Crystal & Space group & Case & Theory & Change in total relaxation volume on association of the two defects [Å^3] & Largest displacement among the host lattice atoms [Å] & Bader charge on Mg [e] & d_min(Mg-Mo) [Å] & Displacement of Mg from the ideal lattice site [Å] & Bader charge on O [e] \\
\hline
cubic molybdenum (Mo) & Im-3m, #229 & Mg_Mo-O_i pair, 108-site supercell, 2.20 Å apart, sharing 4 host neighbours, O beside 5 Mo & r2SCAN & -0.2 & 0.37 & 1.53 & 2.80 & 0.04 & -1.32 \\